crystal	symmetry	case	method	remark	result
LiBa2CuBi2	P-6m2	-	PET-MAD-S 1.6+D3(BJ) (machine-learned potential)	-	average volume per atom 31.2 Å³ per atom
Cu3AsSeS3	R3m, no. 160	-	HSE12	doubtful	theoretical energy gap 0.25 eV
LiRh2NiC	P4/mmm	on the lattice of MgRh2NiC	LDA	-	theoretical energy gap 0.00 eV
AgNi5	P4/mmm, no. 123	-	r2SCAN	-	DOS near E_F (about ±0.2 eV) 1.122 states/eV per atom; spin polarisation of the electronic states near the Fermi level -75.17 %; maximum spin magnetic moment on a single atom 0.807 μ_B